DFT results

At the B2GP-PLYP-D3(BJ)//ωB97X-D3(BJ) level, the gas-phase ion-pair formation e⁻ + SnCl3(SMe) → SnCl3⁻ + SMe⁺ + e⁻ (remark: not checked against measurements) shows a thermochemical threshold energy at 0 K of 7.75 eV.
According to r2SCAN on PBEsol geometries, randomly placed interstitial O atoms in CoSi2 (space group Fm-3m) (2.9 per 100 lattice sites) has a rough share of the projected density of states at the Fermi level (on Co) of 78 %, a rough share of the projected density of states at the Fermi level (on Si) of 22 % and a rough share of the projected density of states at the Fermi level (on O) of 1 %.
At the r2SCAN-D4//ωB97X-D3(BJ) level, the gas-phase dissociative electron attachment e⁻ + GeH2FCl → GeH2F⁻ + Cl (remark: not checked against measurements) shows a thermochemical threshold energy at 0 K of 2.19 eV.
According to r2SCAN+rVV10, the reaction [C5H7O2]* + Mo(C6H6)2 → [C5H7O2]Mo(C6H6)* + C6H6 at a full inhibitor layer of acetylacetone (enol) (bound by Hacac → C5H7O2* + ½ H2; 3.4 per nm²) on pristine TiN(100) (supercell area of 1.78 nm²) (remark: a spectator ligand has slipped on or left its metal; an unconfirmed saddle) has a reacting Mo-O distance at the transition state of 2.22 Å, a reacting Mo-C distance at the transition state (shortest of 6) of 2.25 Å and a reacting Mo-C distance at the transition state (longest of 6) of 3.44 Å.